Calculated properties

Task: estimate the r²SCAN+rVV10 result for AlMe2Cl adsorbed on α-cristobalite SiO2(101) with 4.9 NH2 per nm² (coverage 0.61 per nm², intact) (remark: not checked against measurements; counts from the monomer, though the vapour can be largely dimers; the surface is metastable, as it has a lower form).
Answer: adsorption energy (negative if bound) -1.80 eV

Q: What does RPBE//rev-vdW-DF2 give for AlF3* on Mo(111) (remark: the same calculation in rev-vdW-DF2 missed its lab check)?
A: The adsorption energy E_ads (negative = bound) is -2.52 eV and the formation energy relative to Al(s), HF(g) and H2(g) is -6.03 eV.

Q: What does RPBE//rev-vdW-DF2 give for NH3* on Al/Ir-terminated IrAl(110) (remark: the same calculation in rev-vdW-DF2 missed its lab check)?
A: The adsorption energy E_ads (negative = bound) is -0.49 eV.

Q: What does RPBE-D3//r²SCAN+rVV10 give for atomic S adsorbed on hydroxylated α-Al2O3(0001), with 15.3 bridging OH per nm² (areal density of adsorbates: 0.73 nm⁻²) (remark: not checked against measurements)?
A: The adsorption energy (negative if bound) is -1.50 eV.